DFT results

| compound | symmetry | system | method | remark | result |
|---|---|---|---|---|---|
| Zr₆SrO₂F₂₂ | P6₃mc | Nb incorporated on the Zr sublattice, 6c (0.17, 0.83, 0.38) | r2SCAN with HSE06 band edges | The perfect crystal gains by a distortion that a defect or a carrier set off in another calculation, so it is probably unstable at 0 K, and these numbers are for the undistorted form | emission linewidth at 300 K for hole capture by the 0 charge state 0.76 eV |
| Dy₂CoS₂O₁₄Te₂ | P1̄ | (001) surface plane, top layer a half-occupied layer of Co, then O, from the bulk band edges | r2SCAN+U | 4f levels left out | ionization potential 6.03 eV |
| diamond (C) | - | O substitutional adjacent to a Sn substitutional | HSE06 | - | M_tot (q = +2) 0 Bohr magnetons; M_tot (q = +1) 1 Bohr magnetons; M_tot (q = 0) 0 Bohr magnetons; M_tot (q = -1) 1 Bohr magnetons; M_tot (q = -2) 0 Bohr magnetons |
| SnSc₃C | Pm3̄m | Pd in dilute solid solution | r²SCAN | it replaces Sn; with a chemical potential of -2.75 eV for the replaced atom | heat of solution with respect to the pure elemental solute -2.06 eV |
| (NH4)2VOF4 | Pna21 | (110) surface, ending in H (out of NH2O) over NHO (out of NH2O) and HF, from the bulk band edges | r2SCAN+U+rVV10 | - | electron affinity χ 2.86 eV |
| cubic BAs | F4̄3m | antisite B on the As sublattice | r2SCAN with HSE06 band edges | further charges may be stable | unpaired-spin count for q = 0 0.00; unpaired-spin count for q = -1 1; unpaired-spin count for q = -2 0.00 |
| PrNaTe₂ | Fd3̄m | Te self-interstitial | r2SCAN+rVV10 with HSE06 band edges | - | ZPL of the conduction-band-to-defect transition (initial charge state +2) 1.08 eV; lattice relaxation energy for electron capture by the +2 charge state 0.64 eV; luminescence band maximum for radiative capture of an electron by the defect with charge +2 0.44 eV; PL band width W(300 K) for electron capture by the +2 state 0.43 eV |
| ErAsTe | Pnma | (102) surface plane, top layer As, then Te, Te, As and Er, from the bulk band edges | HSE06 | 4f levels left out | electron affinity χ 4.68 eV |